K2Li2SeTe (space group P4mm), neutral Se-on-Te antisite, 48-atom cell, from the pure elements by r2SCAN → defect formation energy -0.5 eV